crystal & symmetry & system & theory & result \\
\hline
KHClI & Pm & rubidium at the potassium position, 1-in-8 replacement & HSE06 & computed widest DOS gap near the Fermi level E_F 4.875 eV; computed E_gap (HOMO-LUMO) 4.875 eV \\
V3WB8 & P6/mmm & - & PBEsol & heat of formation -0.6 eV/atom \\
TiIrAu & C2/m & - & PET-OMAD-S (machine-learned potential) & heat of formation -0.5 eV/atom \\
NbWMoSe6 & Cm & point defect N_Se (site 3 of 6), 1 out of 18 & r2SCAN+D3(BJ) & DOS within ~0.4 eV of E_F 0.379 states/eV per atom \\
Ta4V4Fe3Co & P4/nbm & - & r2SCAN & volume 14 Å³ per atom \\
La2Pt4NiGa3 & C222 & point defect Pb_Ga (5-fold site), 1 out of 9 & r2SCAN & DOS within ~0.4 eV of E_F 0.585 states/eV per atom \\
Pd4Ag3 & - & (101) film, ~8 Å thick ({771} of the parent cubic lattice), outermost Ag replaced by Au & optPBE-vdW & vacuum work function 5.1 eV \\
(11-20) ZrPdAg surface & P63/mmc & 9.4 Å thick film & r2SCAN & DOS within ~0.2 eV of E_F 0.860 states/eV per atom \\
Ba6PtSb2 & P31m & point defect P_Sb, 1 out of 6 & r2SCAN+SOC & DOS within ~0.4 eV of E_F 0.849 states/eV per atom \\
HfZr2Ti4N7 & R3m & - & r2SCAN & lattice parameter along the a axis 3.109 Å; c lattice constant 52.94 Å \\
GeSiCSn & Pm & neutral Sn vacancy (site 1 of 2), 32-atom cell & r2SCAN & maximum change in position of a host atom 2.233 Å \\
Zr3PdPtNiAl3 & P-6 & - & r2SCAN & volume 17 Å³ per atom \\